Computed values

Compound	Case	Functional	Remark	Initial-state contribution to the Ga 1s binding energy shift from the average over Ga atoms in the defect-free film [eV]	Change in the atom's initial-state Ga 1s binding energy on introducing the defect [eV]
gallium zinc oxide (amorphous, 5 Ga per 1 Zn)	Ga atom (bonded to 4 O; to 5 O without the defect; 3.33 Å from the defect) at interstitial H (charge +1; as a hydroxyl; nearest metals Ga at 2.4 Å, Ga at 2.5 Å, Ga at 2.5 Å, Zn at 3.0 Å and Ga at 3.1 Å)	r2SCAN	not checked against measurements; a learned potential made the glass; without the cell's charged background, about 0.2 eV higher per unit of positive charge; with the core hole its sign may differ	0.23	0.21
gallium zinc oxide (amorphous, 2 Ga per 1 Zn)	Ga atom (with a share of the trapped electrons; neighbours O at 1.83, 1.83 and 2.00 Å; nearest metal Ga at 2.42 Å; 1.48 Å from the defect) at an O vacancy with one H 3.6 Å away (charge -1; as H on metal; the missing O was bonded to 2 Ga and 1 Zn; the metals nearest to the vacant site are Ga at 1.5 Å, Ga at 1.6 Å, Zn at 2.1 Å, Ga at 3.2 Å and Ga at 3.2 Å)	r2SCAN	not checked against measurements; a learned potential made the glass; metals trap two of the electrons; includes a lasting rearrangement of the glass; without the cell's charged background, about 0.2 eV higher per unit of positive charge; with the core hole its sign may differ	-0.43	0.08